Simulation summary

With N12-SX, we obtain for Fe2O3 in R-3c a maximum site-projected spin moment of 0.934 Bohr magnetons. Measurements on Fe2O3 (hematite, R-3c) find an ordered moment of 4.9 μB (for Fe, bulk).
With r2SCAN, we obtain for the V<sub>Br</sub> (q = 0) defect in RbLiAg<sub>2</sub>Br<sub>4</sub> in I222 (supercell size: 32 atoms, reference: pure elements) a defect formation energy of 3.5 eV.